DFT results

Within r²SCAN+rVV10, Cs3OBr [P6_3/mmc] is found to have an energy above hull of 0.0 meV/atom, a cohesive energy of 2.91 eV/atom and a density of 4.57 g/cm³. Within r2SCAN, YPd4As2 [P4_2/mnm] is found to have a volume of 17 Å³ per atom. Within r²SCAN+rVV10, Cs2BaU2Se7 [I4/mmm] is found to have an electron mass (in the ab plane) of 3.7 m_e. Within r2SCAN, La2Rh2Sn [C2/c] is found to have an elastic constant (C44) of 20.1 GPa, an elastic constant (C55) of 23.5 GPa, an elastic constant (C66) of 32.9 GPa, an elastic constant (C15) of -6.5 GPa, an elastic constant (C25) of 3.4 GPa and an elastic constant (C35) of -3.8 GPa.